Calculated properties

Formula, System, Method, Result
sphalerite ZnSe, "vacancy on the selenium sublattice adjacent to an indium substitutional on zinc (V_Se–In_Zn), charge state +1", r2SCAN, Bader charge of Zn (mean over 2 atoms 3.1 Å from the defect's centre) 0.74 e; Bader charge of Zn (one atom 3.2 Å from the defect's centre) 0.75 e; Bader charge of Se (mean over 3 atoms 3.3 Å from the defect's centre) -0.82 e; Bader charge of Se (mean over 6 atoms 4.1 Å from the defect's centre) -0.79 e; Bader charge of Se (mean over 3 atoms 4.6 Å from the defect's centre) -0.79 e
sphalerite (ZnS), "hydrogen interstitial adjacent to a chlorine substitutional on sulfur (Hᵢ–Cl_S), charge state 0", r2SCAN, Bader charge of Zn (mean over 2 atoms 1.9 Å from the defect's centre) 0.95 e; Bader charge of Zn (mean over 2 atoms 3.1 Å from the defect's centre) 0.97 e; Bader charge of S (mean over 4 atoms 3.5 Å from the defect's centre) -0.93 e; Bader charge of Zn (mean over 2 atoms 3.9 Å from the defect's centre) 0.95 e; Bader charge of S (mean over 3 atoms 4.4 Å from the defect's centre) -0.93 e; Bader charge of S (one atom 4.7 Å from the defect's centre) -0.94 e